First-principles data

α-cristobalite SiO2(101) with 4.9 single silanols per nm², C atom (in C4H10AlO4; bonded to 2 H, O and Al) of the adsorbed product of the step O-AlMe(OiPr)* + O3 → O-Al(OiPr)(CH2-OOOH)* (earlier: AlMe2(OiPr) monomer binds at O-H and loses Me as CH4), coverage 0.61 per nm² by r²SCAN+rVV10 (remark: the product may have lower forms) => C-H bond length (min) 1.09 Å, max. C-H bond distance 1.10 Å, r(C-O) 1.48 Å, r(C-Al) 1.99 Å, height relative to the topmost heavy atom of the surface before adsorption 2.3 Å
Co/Si-terminated CoSi(100) with adsorbed CH₃NH₂ by rev-vdW-DF2 => nearest-neighbour N_ads–Co_surf distance 2.02 Å, carbon–hydrogen bond length in the adsorbate 1.10 Å, carbon–nitrogen bond length in the adsorbate 1.48 Å, nitrogen–hydrogen bond length in the adsorbate 1.03 Å
Si(001) 2×1 surface without co-adsorbates, reaction B(C2H5)2* → BC2H5* + H* + C2H4(g) (β-hydride elimination; the group's β H atom goes to a surface Si atom that is two bonds from its site) at the two atoms of one dimer (Si-B(C2H5)2 and Si-H), 2.36 nm² slab cell by r²SCAN+rVV10 (remark: not checked against measurements) => ΔE_rxn (separated products) 2.27 eV
Se vacancy with added H near the interface of amorphous HfO2 on monolayer WSe2, 1L-WSe₂ side of interface 1, defect-interface separation 1.6 Å by HSE06+D3(BJ) (remark: one site in one model; not checked against measurements) => E_bind of H (isolated-atom reference, positive = stable against loss of the atom), same charge 0 with and without the atom 2.70 eV, E_bind of H (isolated-atom reference, positive = stable against loss of the atom), same charge -1 with and without the atom 2.74 eV, E_bind of H (isolated-atom reference, positive = stable against loss of the atom), same charge -2 with and without the atom 2.67 eV, binding energy (positive if bound) relative to a free H atom (Fermi level at mid-gap of monolayer WSe2) 2.70 eV, binding energy (positive if bound) relative to a free H atom (Fermi level at the CBM of monolayer WSe2) 2.67 eV
W→Al substitution (W in place of Al) at the Σ3 (112)[1-10] symmetric tilt GB in CsCl-structure RuAl, Γ = 1/0.87 atoms/nm² by DFT-PBEsol (remark: not checked against measurements) => ΔW_sep per solute atom (Rice-Wang), solute at the most stable site of either fracture surface, negative for embrittlement 0.33 eV
gas-phase reaction Al(N(CH3)2)2I → AlH(N(CH3)2)I + CH3NCH2 by transition-state theory on r²SCAN-D4//PBE0-D3(BJ) with Lindemann falloff (remark: the same calculation in ωB97M-V missed its lab check on main-group rates; the saddle lies below the separated products) => base-10 logarithm of the reaction rate constant in s⁻¹ at 300 °C in N₂ at 100 Pa -1.0
a 2-atom Pt cluster on Ir(111), lowest form found, unreacted with the surface by DFT-PBEsol (remark: the same calculation in r2SCAN+rVV10 missed its lab check) => cluster binding energy per atom vs. separated adatoms on the surface (positive = bound) 0.18 eV, energy to remove one atom from the cluster as an isolated adatom 0.37 eV, ΔE per atom relative to bulk metal 0.83 eV
cleavage of hydrogen from surface-bound CH₃C(CH₂)NH₂, with CH₂C(CH₂)NH₂ and H both staying adsorbed, on θ-CuAl₂(001) terminated by aluminum by rev-vdW-DF2 (remark: this method missed its lab check) => ETS − EIS, with the adsorbed reactant as initial state 1.51 eV, saddle-point energy with respect to the gaseous reactant -0.31 eV